formula & symmetry & case & functional & result \\
\hline
NbLi$_7$O$_6$ & P1 & (1$\bar{2}$1) surface & r2SCAN+rVV10 & semilocal ionisation energy 5.64 eV; semilocal electron affinity 1.33 eV \\
Rh$_3$Ni & P6$_3$/mmc & (20$\bar{2}$1) surface & r2SCAN meta-GGA & work function 4.93 eV \\